First-principles data

[RPBE] Ta2GaC MAX phase in P63/mmc (remark: −0.98 eV on another face): H adsorption energy (RPBE) = -0.098 eV
[RPBE] (100) tetragonal Ti₅SiSb₂ surface in I4/mcm, No. 140: H adsorption energy (RPBE) = -1.019 eV
[RPBE] DyCuIn in P-62m, (11-21) surface: H adsorption energy (RPBE) = -0.72 eV, S adsorption energy (RPBE) = -2.56 eV, DFT-RPBE ΔΔE_ads(H − S) = 1.84 eV
[RPBE] Ta2Mn3Si in P63/mmc, (11-20) surface: H adsorption energy (RPBE) = -0.77 eV
[RPBE] (101̄) monoclinic lithium ruthenate surface in C2/m, No. 12: H adsorption energy (RPBE) = -0.50 eV, CH₃ adsorption energy (RPBE) = 0.84 eV, RPBE adsorption energy of H relative to that of CH₃ = -1.34 eV
[RPBE] (0001) trigonal HfTa₃C₂ surface in P3̄m1, No. 164: H adsorption energy (RPBE) = -1.21 eV
[RPBE] As2Te2Se in R-3m, (0001) surface: H adsorption energy (RPBE) = 1.00 eV
[RPBE] (001) tetragonal Ti₂Mo surface in I4/mmm, No. 139: H adsorption energy (RPBE) = -0.66 eV, S adsorption energy (RPBE) = -3.46 eV, DFT-RPBE ΔΔE_ads(H − S) = 2.80 eV
[RPBE] SmCo4B in P6/mmm, (10-10) surface: H adsorption energy (RPBE) = -0.82 eV, S adsorption energy (RPBE) = -3.023 eV, DFT-RPBE ΔΔE_ads(H − S) = 2.20 eV
[RPBE] Ga5P3Te3 in Pmm2, (010) surface (remark: relaxed again to a volume 8% larger than its try's): H adsorption energy (RPBE) = -0.01 eV
[RPBE] (112̄0) WFe₂ Laves phase surface: H adsorption energy (RPBE) = -0.564 eV
[RPBE] InHf3N2 in P63/mmc, (10-10) surface: H adsorption energy (RPBE) = -0.63 eV, S adsorption energy (RPBE) = -2.55 eV, DFT-RPBE ΔΔE_ads(H − S) = 1.91 eV
[RPBE] MnZn in Fd-3m, (110) surface: H adsorption energy (RPBE) = -0.21 eV, OH adsorption energy (RPBE) = -0.55 eV, RPBE adsorption energy of H relative to that of OH = 0.34 eV
[RPBE] (010) Ruddlesden–Popper bilayer strontium ruthenate surface in Ccce, No. 68: H adsorption energy (RPBE) = 0.06 eV, CH₃ adsorption energy (RPBE) = 1.46 eV, RPBE adsorption energy of H relative to that of CH₃ = -1.40 eV
[RPBE] FeNbTe3 in P21/m, (100) surface: H adsorption energy (RPBE) = 0.485 eV
[RPBE] (112) tetragonal Ni₆GeSi surface in P4/mmm, No. 123: H adsorption energy (RPBE) = -0.76 eV, OH adsorption energy (RPBE) = 0.05 eV, RPBE adsorption energy of H relative to that of OH = -0.81 eV
[RPBE] Ir4Ge5 in P-4c2, (112) surface: H adsorption energy (RPBE) = -0.41 eV, OH adsorption energy (RPBE) = -0.10 eV, RPBE adsorption energy of H relative to that of OH = -0.30 eV
[RPBE] Nb3In in Pm-3n, (211) surface: H adsorption energy (RPBE) = -0.93 eV, OH adsorption energy (RPBE) = -1.58 eV, RPBE adsorption energy of H relative to that of OH = 0.65 eV
[RPBE] (001) tetragonal CaMnGe surface in P4/nmm, No. 129: H adsorption energy (RPBE) = 0.31 eV, S adsorption energy (RPBE) = -1.88 eV, DFT-RPBE ΔΔE_ads(H − S) = 2.19 eV
[RPBE] (0001) rhombohedral Fe₂Ir₃ surface in R3̄m, No. 166: H adsorption energy (RPBE) = -0.25 eV, O adsorption energy (RPBE) = 1.00 eV, DFT-RPBE ΔΔE_ads(H − O) = -1.25 eV
[RPBE] Ta2ReOs in Fm-3m, (110) surface: H adsorption energy (RPBE) = -0.875 eV
[RPBE] (010) orthorhombic MoSiB surface in Cmcm, No. 63, slab: large: H adsorption energy (RPBE) = 0.03 eV
[RPBE] (010) orthorhombic CeTe₂S surface in Cmcm, No. 63: H adsorption energy (RPBE) = 1.46 eV
[RPBE] (100) orthorhombic CaMgPt₂P₂ surface in Pmc2₁, No. 26: H adsorption energy (RPBE) = -0.75 eV